compound, symmetry, theory, result
tetragonal YZr2Ga4, I4/mmm, r²SCAN, "bare plasma frequency ω_pl 3.86 eV; r.m.s. Fermi speed 4.04 ×10⁵ m/s; bulk resistivity × electron mean free path 14.3 ×10⁻¹⁶ Ω m²; ω_p,min 3.24 eV; maximum plasma energy ħω_p 4.87 eV; figure of merit ρλ along the optimal transport axis 9.28 ×10⁻¹⁶ Ω m²"
tetragonal Fe4Pt5Al, P4/mmm, r²SCAN, "bare plasma frequency ω_pl 5.99 eV; r.m.s. Fermi speed 6.28 ×10⁵ m/s; bulk resistivity × electron mean free path 10.4 ×10⁻¹⁶ Ω m²; ω_p,min 5.71 eV; maximum plasma energy ħω_p 6.12 eV; figure of merit ρλ along the optimal transport axis 9.11 ×10⁻¹⁶ Ω m²"
tetragonal Mg5Au4Bi, P4/mmm, r²SCAN, "bare plasma frequency ω_pl 7.54 eV; r.m.s. Fermi speed 11.9 ×10⁵ m/s; bulk resistivity × electron mean free path 10.7 ×10⁻¹⁶ Ω m²; ω_p,min 6.44 eV; maximum plasma energy ħω_p 8.04 eV; figure of merit ρλ along the optimal transport axis 9.80 ×10⁻¹⁶ Ω m²"
cubic Mn3S4, Fd-3m, r²SCAN, bare plasma frequency ω_pl 1.93 eV; r.m.s. Fermi speed 2.34 ×10⁵ m/s; bulk resistivity × electron mean free path 33.6 ×10⁻¹⁶ Ω m²; spin polarization P of the electric current 100 %
monoclinic TaWAl2, Pm, r²SCAN, "bare plasma frequency ω_pl 4.73 eV; r.m.s. Fermi speed 6.18 ×10⁵ m/s; bulk resistivity × electron mean free path 14.2 ×10⁻¹⁶ Ω m²; ω_p,min 4.39 eV; maximum plasma energy ħω_p 5.25 eV; figure of merit ρλ along the optimal transport axis 11.9 ×10⁻¹⁶ Ω m²"
monoclinic Ca2Rh2In3, C2/m, r²SCAN, "bare plasma frequency ω_pl 3.56 eV; r.m.s. Fermi speed 5.07 ×10⁵ m/s; bulk resistivity × electron mean free path 21.2 ×10⁻¹⁶ Ω m²; ω_p,min 2.77 eV; maximum plasma energy ħω_p 4.37 eV; figure of merit ρλ along the optimal transport axis 14.9 ×10⁻¹⁶ Ω m²"
Pd4Ga, Fdd2, r²SCAN, "bare plasma frequency ω_pl 3.90 eV; r.m.s. Fermi speed 4.32 ×10⁵ m/s; bulk resistivity × electron mean free path 15.2 ×10⁻¹⁶ Ω m²; ω_p,min 3.77 eV; maximum plasma energy ħω_p 4.03 eV; figure of merit ρλ along the optimal transport axis 14.5 ×10⁻¹⁶ Ω m²"
tetragonal Ca3Pd12Bi, P4/mmm, r²SCAN, "bare plasma frequency ω_pl 3.12 eV; r.m.s. Fermi speed 3.20 ×10⁵ m/s; bulk resistivity × electron mean free path 19.9 ×10⁻¹⁶ Ω m²; ω_p,min 2.80 eV; maximum plasma energy ħω_p 3.26 eV; figure of merit ρλ along the optimal transport axis 18.9 ×10⁻¹⁶ Ω m²"
tetragonal LuAu2, I4/mmm, r²SCAN, "bare plasma frequency ω_pl 5.22 eV; r.m.s. Fermi speed 8.14 ×10⁵ m/s; bulk resistivity × electron mean free path 15.5 ×10⁻¹⁶ Ω m²; ω_p,min 5.21 eV; maximum plasma energy ħω_p 5.25 eV; figure of merit ρλ along the optimal transport axis 14.1 ×10⁻¹⁶ Ω m²"
orthorhombic MgRuGa, Pmmm, r²SCAN, "bare plasma frequency ω_pl 5.12 eV; r.m.s. Fermi speed 7.28 ×10⁵ m/s; bulk resistivity × electron mean free path 14.6 ×10⁻¹⁶ Ω m²; ω_p,min 4.02 eV; maximum plasma energy ħω_p 6.74 eV; figure of merit ρλ along the optimal transport axis 9.49 ×10⁻¹⁶ Ω m²"
tetragonal Y5Ru, P4/mmm, r²SCAN, "bare plasma frequency ω_pl 1.70 eV; r.m.s. Fermi speed 1.96 ×10⁵ m/s; bulk resistivity × electron mean free path 35.5 ×10⁻¹⁶ Ω m²; ω_p,min 1.34 eV; maximum plasma energy ħω_p 1.86 eV; figure of merit ρλ along the optimal transport axis 30.0 ×10⁻¹⁶ Ω m²"
orthorhombic SrCa4Mg, Pmma, r²SCAN, "bare plasma frequency ω_pl 2.37 eV; r.m.s. Fermi speed 3.06 ×10⁵ m/s; bulk resistivity × electron mean free path 29.5 ×10⁻¹⁶ Ω m²; ω_p,min 2.16 eV; maximum plasma energy ħω_p 2.67 eV; figure of merit ρλ along the optimal transport axis 23.9 ×10⁻¹⁶ Ω m²"
orthorhombic Y2Ni3Al5, Cmc2_1, r²SCAN, "bare plasma frequency ω_pl 3.39 eV; r.m.s. Fermi speed 4.08 ×10⁵ m/s; bulk resistivity × electron mean free path 18.3 ×10⁻¹⁶ Ω m²; ω_p,min 1.59 eV; maximum plasma energy ħω_p 4.90 eV; figure of merit ρλ along the optimal transport axis 9.14 ×10⁻¹⁶ Ω m²"
monoclinic ScZrAu2, Pm, r²SCAN, "bare plasma frequency ω_pl 3.20 eV; r.m.s. Fermi speed 3.52 ×10⁵ m/s; bulk resistivity × electron mean free path 18.3 ×10⁻¹⁶ Ω m²; ω_p,min 2.00 eV; maximum plasma energy ħω_p 4.38 eV; figure of merit ρλ along the optimal transport axis 10.1 ×10⁻¹⁶ Ω m²"
orthorhombic NbFeCo, Imma, r²SCAN, "bare plasma frequency ω_pl 3.50 eV; r.m.s. Fermi speed 2.83 ×10⁵ m/s; bulk resistivity × electron mean free path 12.1 ×10⁻¹⁶ Ω m²; ω_p,min 3.49 eV; maximum plasma energy ħω_p 3.52 eV; figure of merit ρλ along the optimal transport axis 11.9 ×10⁻¹⁶ Ω m²"
orthorhombic Y5Bi4Te, Immm, r2SCAN+rVV10, "bare plasma frequency ω_pl 3.01 eV; r.m.s. Fermi speed 6.71 ×10⁵ m/s; bulk resistivity × electron mean free path 37.6 ×10⁻¹⁶ Ω m²; ω_p,min 2.85 eV; maximum plasma energy ħω_p 3.17 eV; figure of merit ρλ along the optimal transport axis 34.7 ×10⁻¹⁶ Ω m²"
orthorhombic Mg2PdAu5, Pbam, r²SCAN, "bare plasma frequency ω_pl 5.65 eV; r.m.s. Fermi speed 7.96 ×10⁵ m/s; bulk resistivity × electron mean free path 13.1 ×10⁻¹⁶ Ω m²; ω_p,min 5.27 eV; maximum plasma energy ħω_p 6.24 eV; figure of merit ρλ along the optimal transport axis 11.2 ×10⁻¹⁶ Ω m²"
LaCuGa, P-6m2, r²SCAN, "bare plasma frequency ω_pl 2.98 eV; r.m.s. Fermi speed 4.00 ×10⁵ m/s; bulk resistivity × electron mean free path 26.2 ×10⁻¹⁶ Ω m²; ω_p,min 2.97 eV; maximum plasma energy ħω_p 3.00 eV; figure of merit ρλ along the optimal transport axis 21.8 ×10⁻¹⁶ Ω m²"
Ba2SrIn2Bi4, C2/m, r2SCAN+rVV10, "bare plasma frequency ω_pl 2.90 eV; r.m.s. Fermi speed 7.70 ×10⁵ m/s; bulk resistivity × electron mean free path 46.8 ×10⁻¹⁶ Ω m²; ω_p,min 0.76 eV; maximum plasma energy ħω_p 3.58 eV; figure of merit ρλ along the optimal transport axis 29.8 ×10⁻¹⁶ Ω m²"
Ag3Sn, Fm-3m, r²SCAN, bare plasma frequency ω_pl 6.71 eV; r.m.s. Fermi speed 12.2 ×10⁵ m/s; bulk resistivity × electron mean free path 13.5 ×10⁻¹⁶ Ω m²
tetragonal Zr4InSi, P4/mcc, r²SCAN, "bare plasma frequency ω_pl 3.08 eV; r.m.s. Fermi speed 3.09 ×10⁵ m/s; bulk resistivity × electron mean free path 17.3 ×10⁻¹⁶ Ω m²; ω_p,min 2.89 eV; maximum plasma energy ħω_p 3.44 eV; figure of merit ρλ along the optimal transport axis 14.9 ×10⁻¹⁶ Ω m²"
tetragonal TiSn2, I4/mcm, r²SCAN, "bare plasma frequency ω_pl 4.57 eV; r.m.s. Fermi speed 7.62 ×10⁵ m/s; bulk resistivity × electron mean free path 18.9 ×10⁻¹⁶ Ω m²; ω_p,min 4.50 eV; maximum plasma energy ħω_p 4.61 eV; figure of merit ρλ along the optimal transport axis 18.1 ×10⁻¹⁶ Ω m²"
hexagonal LuIrSn, P-62m, r²SCAN, "bare plasma frequency ω_pl 3.62 eV; r.m.s. Fermi speed 4.21 ×10⁵ m/s; bulk resistivity × electron mean free path 17.9 ×10⁻¹⁶ Ω m²; ω_p,min 3.01 eV; maximum plasma energy ħω_p 4.61 eV; figure of merit ρλ along the optimal transport axis 10.9 ×10⁻¹⁶ Ω m²"
cubic TmNi4Au, F-43m, r²SCAN, bare plasma frequency ω_pl 3.17 eV; r.m.s. Fermi speed 2.35 ×10⁵ m/s; bulk resistivity × electron mean free path 14.6 ×10⁻¹⁶ Ω m²; spin polarization P of the electric current -5 %
V4InC2S, P-6m2, r²SCAN, "bare plasma frequency ω_pl 3.71 eV; r.m.s. Fermi speed 2.97 ×10⁵ m/s; bulk resistivity × electron mean free path 11.9 ×10⁻¹⁶ Ω m²; ω_p,min 2.52 eV; maximum plasma energy ħω_p 4.17 eV; figure of merit ρλ along the optimal transport axis 9.47 ×10⁻¹⁶ Ω m²"
monoclinic U3Ni2P4, C2/m, r²SCAN, "bare plasma frequency ω_pl 1.85 eV; r.m.s. Fermi speed 1.79 ×10⁵ m/s; bulk resistivity × electron mean free path 28.2 ×10⁻¹⁶ Ω m²; ω_p,min 1.70 eV; maximum plasma energy ħω_p 2.05 eV; figure of merit ρλ along the optimal transport axis 25.2 ×10⁻¹⁶ Ω m²"
tetragonal Ti4AgAu, P4/mmm, r²SCAN, "bare plasma frequency ω_pl 3.74 eV; r.m.s. Fermi speed 4.64 ×10⁵ m/s; bulk resistivity × electron mean free path 17.3 ×10⁻¹⁶ Ω m²; ω_p,min 3.68 eV; maximum plasma energy ħω_p 3.84 eV; figure of merit ρλ along the optimal transport axis 15.2 ×10⁻¹⁶ Ω m²"
tetragonal PtAu2, I4/mmm, r²SCAN, "bare plasma frequency ω_pl 7.15 eV; r.m.s. Fermi speed 9.02 ×10⁵ m/s; bulk resistivity × electron mean free path 8.94 ×10⁻¹⁶ Ω m²; ω_p,min 6.73 eV; maximum plasma energy ħω_p 7.35 eV; figure of merit ρλ along the optimal transport axis 8.05 ×10⁻¹⁶ Ω m²"
orthorhombic AmPt, Cmcm, r²SCAN, "bare plasma frequency ω_pl 3.31 eV; r.m.s. Fermi speed 2.76 ×10⁵ m/s; bulk resistivity × electron mean free path 18.4 ×10⁻¹⁶ Ω m²; ω_p,min 3.06 eV; maximum plasma energy ħω_p 3.67 eV; figure of merit ρλ along the optimal transport axis 14.7 ×10⁻¹⁶ Ω m²"
tetragonal Ba2Ag3ZnBi4, P-4m2, r2SCAN+rVV10, "bare plasma frequency ω_pl 3.84 eV; r.m.s. Fermi speed 10.3 ×10⁵ m/s; bulk resistivity × electron mean free path 38.0 ×10⁻¹⁶ Ω m²; ω_p,min 0.55 eV; maximum plasma energy ħω_p 4.69 eV; figure of merit ρλ along the optimal transport axis 25.7 ×10⁻¹⁶ Ω m²"
V2MoMn, Fm-3m, r²SCAN, bare plasma frequency ω_pl 5.47 eV; r.m.s. Fermi speed 5.78 ×10⁵ m/s; bulk resistivity × electron mean free path 9.99 ×10⁻¹⁶ Ω m²; spin polarization P of the electric current -27 %
CrAu8Al2, C2/m, r²SCAN, "bare plasma frequency ω_pl 5.63 eV; r.m.s. Fermi speed 8.39 ×10⁵ m/s; bulk resistivity × electron mean free path 13.7 ×10⁻¹⁶ Ω m²; ω_p,min 5.17 eV; maximum plasma energy ħω_p 6.05 eV; figure of merit ρλ along the optimal transport axis 12.3 ×10⁻¹⁶ Ω m²"